First-principles data

Sc4Ga3Sn in Pmm2, orthorhombic
functional: r²SCAN
mean Bader basin volume V_Bader of Sc: 12.9 Å^3
mean Bader basin volume V_Bader of Ga: 27.7 Å^3
mean Bader basin volume V_Bader of Sn: 32.7 Å^3

MnPd5Cu2 in I4/mmm
functional: r²SCAN
mean Bader basin volume V_Bader of Mn: 10.9 Å^3
mean Bader basin volume V_Bader of Pd: 15.8 Å^3
mean Bader basin volume V_Bader of Cu: 11.6 Å^3

Sr2Au3InAl4 in P-4m2, tetragonal
functional: r²SCAN
mean Bader basin volume V_Bader of Sr: 19.0 Å^3
mean Bader basin volume V_Bader of Au: 35.5 Å^3
mean Bader basin volume V_Bader of In: 27.0 Å^3
mean Bader basin volume V_Bader of Al: 11.8 Å^3

CrAl7 in Fm-3m, cubic
functional: r²SCAN
mean Bader basin volume V_Bader of Cr: 15.3 Å^3
mean Bader basin volume V_Bader of Al: 15.6 Å^3

ThIr2 in Fd-3m, cubic
functional: r²SCAN
mean Bader basin volume V_Bader of Th: 19.4 Å^3
mean Bader basin volume V_Bader of Ir: 18.6 Å^3

InSn5Te6 in C2/m, monoclinic
functional: r2SCAN+rVV10
mean Bader basin volume V_Bader of In: 24.2 Å^3
mean Bader basin volume V_Bader of Sn: 25.6 Å^3
mean Bader basin volume V_Bader of Te: 37.2 Å^3

EuNiF5 in C2/c
functional: r2SCAN+U
mean Bader basin volume V_Bader of Eu: 15.1 Å^3
mean Bader basin volume V_Bader of Ni: 8.8 Å^3
mean Bader basin volume V_Bader of F: 15.7 Å^3

Li3BiS3 in R-3, rhombohedral
functional: r²SCAN
mean Bader basin volume V_Bader of Li: 3.7 Å^3
mean Bader basin volume V_Bader of Bi: 22.0 Å^3
mean Bader basin volume V_Bader of S: 36.3 Å^3

K3Fe2O4 in Fdd2, orthorhombic
functional: r2SCAN+U
mean Bader basin volume V_Bader of K: 18.7 Å^3
mean Bader basin volume V_Bader of Fe: 11.0 Å^3
mean Bader basin volume V_Bader of O: 16.3 Å^3

LaPN2 in C2/c, monoclinic
functional: r²SCAN
mean Bader basin volume V_Bader of La: 19.6 Å^3
mean Bader basin volume V_Bader of P: 15.8 Å^3
mean Bader basin volume V_Bader of N: 17.3 Å^3

NaLaTc2O8 in I-4, tetragonal
functional: r²SCAN
mean Bader basin volume V_Bader of Na: 8.5 Å^3
mean Bader basin volume V_Bader of La: 17.8 Å^3
mean Bader basin volume V_Bader of Tc: 10.8 Å^3
mean Bader basin volume V_Bader of O: 14.7 Å^3

PrHoSe3 in Cmcm, orthorhombic
functional: r2SCAN+rVV10
mean Bader basin volume V_Bader of Pr: 20.5 Å^3
mean Bader basin volume V_Bader of Ho: 15.7 Å^3
mean Bader basin volume V_Bader of Se: 32.3 Å^3

Co6Al5Ge in Cmmm, orthorhombic
functional: r²SCAN
mean Bader basin volume V_Bader of Co: 16.5 Å^3
mean Bader basin volume V_Bader of Al: 5.0 Å^3
mean Bader basin volume V_Bader of Ge: 13.3 Å^3

CaAlIO6 in P-31c, trigonal
functional: r²SCAN
mean Bader basin volume V_Bader of Ca: 12.3 Å^3
mean Bader basin volume V_Bader of Al: 3.2 Å^3
mean Bader basin volume V_Bader of I: 8.3 Å^3
mean Bader basin volume V_Bader of O: 14.3 Å^3

LaYSc3 in C2/m, monoclinic
functional: r²SCAN
mean Bader basin volume V_Bader of La: 33.1 Å^3
mean Bader basin volume V_Bader of Y: 23.6 Å^3
mean Bader basin volume V_Bader of Sc: 29.3 Å^3

Al2Mo3O12 in Pbcn, orthorhombic
functional: r²SCAN
mean Bader basin volume V_Bader of Al: 3.2 Å^3
mean Bader basin volume V_Bader of Mo: 11.3 Å^3
mean Bader basin volume V_Bader of O: 17.2 Å^3

KCu2PdBr8 in P-1
functional: r2SCAN+U+rVV10
mean Bader basin volume V_Bader of K: 23.7 Å^3
mean Bader basin volume V_Bader of Cu: 13.6 Å^3
mean Bader basin volume V_Bader of Pd: 15.3 Å^3
mean Bader basin volume V_Bader of Br: 33.8 Å^3

CrNi7As2Te2 in I4/mmm, tetragonal
functional: r²SCAN
mean Bader basin volume V_Bader of Cr: 10.1 Å^3
mean Bader basin volume V_Bader of Ni: 12.2 Å^3
mean Bader basin volume V_Bader of As: 19.8 Å^3
mean Bader basin volume V_Bader of Te: 24.0 Å^3

Ni2InSbO6 in R3
functional: r2SCAN+U
mean Bader basin volume V_Bader of Ni: 9.0 Å^3
mean Bader basin volume V_Bader of In: 11.6 Å^3
mean Bader basin volume V_Bader of Sb: 9.3 Å^3
mean Bader basin volume V_Bader of O: 12.0 Å^3

MgNi15Sn4 in P4/mmm
functional: r²SCAN
mean Bader basin volume V_Bader of Mg: 4.8 Å^3
mean Bader basin volume V_Bader of Ni: 12.3 Å^3
mean Bader basin volume V_Bader of Sn: 14.7 Å^3

Zr4NS in I4_1md, tetragonal
functional: r²SCAN
mean Bader basin volume V_Bader of Zr: 19.1 Å^3
mean Bader basin volume V_Bader of N: 13.1 Å^3
mean Bader basin volume V_Bader of S: 21.8 Å^3

Pt2RhGa in Fmmm, orthorhombic
functional: r²SCAN
mean Bader basin volume V_Bader of Pt: 17.0 Å^3
mean Bader basin volume V_Bader of Rh: 14.4 Å^3
mean Bader basin volume V_Bader of Ga: 10.0 Å^3

InAl2Cl8 in C2/m
functional: r2SCAN+rVV10
mean Bader basin volume V_Bader of In: 20.2 Å^3
mean Bader basin volume V_Bader of Al: 4.6 Å^3
mean Bader basin volume V_Bader of Cl: 33.8 Å^3

SrCaMo2O8 in I-4m2, tetragonal
functional: r²SCAN
mean Bader basin volume V_Bader of Sr: 15.9 Å^3
mean Bader basin volume V_Bader of Ca: 12.3 Å^3
mean Bader basin volume V_Bader of Mo: 11.0 Å^3
mean Bader basin volume V_Bader of O: 17.5 Å^3

La2Zn3Al in Fmmm, orthorhombic
functional: r²SCAN
mean Bader basin volume V_Bader of La: 24.2 Å^3
mean Bader basin volume V_Bader of Zn: 23.6 Å^3
mean Bader basin volume V_Bader of Al: 22.6 Å^3

Eu6Mg7H26 in C2/m
functional: r²SCAN
mean Bader basin volume V_Bader of Eu: 19.9 Å^3
mean Bader basin volume V_Bader of Mg: 5.6 Å^3
mean Bader basin volume V_Bader of H: 10.9 Å^3

ScNi4Ge2 in P42/mnm
functional: r²SCAN
mean Bader basin volume V_Bader of Sc: 11.0 Å^3
mean Bader basin volume V_Bader of Ni: 12.3 Å^3
mean Bader basin volume V_Bader of Ge: 16.0 Å^3

Rb4K2BiSb in P-6m2
functional: r2SCAN+rVV10
mean Bader basin volume V_Bader of Rb: 36.1 Å^3
mean Bader basin volume V_Bader of K: 28.2 Å^3
mean Bader basin volume V_Bader of Bi: 84.0 Å^3
mean Bader basin volume V_Bader of Sb: 81.3 Å^3

Pt2TiS6 in C2/m
functional: r2SCAN+rVV10
mean Bader basin volume V_Bader of Pt: 15.5 Å^3
mean Bader basin volume V_Bader of Ti: 8.7 Å^3
mean Bader basin volume V_Bader of S: 23.1 Å^3

MoNi2Rh in Pmm2, orthorhombic
functional: r²SCAN
mean Bader basin volume V_Bader of Mo: 12.8 Å^3
mean Bader basin volume V_Bader of Ni: 11.3 Å^3
mean Bader basin volume V_Bader of Rh: 14.7 Å^3

CaCu2O3 in Cmmm, orthorhombic
functional: r2SCAN+U
mean Bader basin volume V_Bader of Ca: 11.4 Å^3
mean Bader basin volume V_Bader of Cu: 11.2 Å^3
mean Bader basin volume V_Bader of O: 12.5 Å^3

ScInAl2 in P4/mmm, tetragonal
functional: r²SCAN
mean Bader basin volume V_Bader of Sc: 12.0 Å^3
mean Bader basin volume V_Bader of In: 25.2 Å^3
mean Bader basin volume V_Bader of Al: 19.0 Å^3